DFT results

Task: estimate the HSE06 result for rhombohedral AlGa4Sb2As3 (R3m, no. 160).
Answer: theoretical bandgap energy 0.2 eV

Q: What does LDA give for hexagonal AgCaSb (P63mc, no. 186) (remark: without LO-TO splitting)?
A: The highest-frequency Γ mode without LO–TO splitting is 224 cm-1.

Q: What does r2SCAN give for rhombohedral MoY6O12 (R-3, no. 148) (+1.5% uniaxial strain along [11-20])?
A: The frequency of the lowest Γ-point optical mode (negative values denote imaginary frequencies) is 106.7 cm-1, the relative permittivity εr (electronic contribution, averaged over directions) is 4.455 and the polarization-averaged long-wavelength refractive index is 2.111.

Q: What does OFR2 give for orthorhombic SnTi2PbO6 (Amm2, no. 38)?
A: The volume is 13 Å^3/atom.

Q: What does r2SCAN give for YNi4Sn (Cmmm)?
A: The calculated density is 8.166 g/cm³, the avg. NN distance rNN is 2.524 angstrom, the a is 5.012 angstrom, the lattice parameter b is 8.810 angstrom, the lattice parameter c is 4.075 angstrom and the mean distance between the tin site and the 8 closest atoms is 2.572 angstrom.

Task: estimate the HSE06 result for hexagonal MoCoN2 (P63mc, no. 186) (remark: doubtful).
Answer: ΔHf -0.4 eV per atom

Q: What does mBEEF give for triclinic Ba2Te2SeS (P1, no. 1) (remark: doubtful: the k-mesh, or the interpolation on it, may be too coarse)?
A: The electron band mass is 0.03 mₑ.

Task: estimate the r2SCAN result for trigonal Ir4Cu3Ge2 (P-3m1, no. 164).
Answer: volume 13 Å^3/atom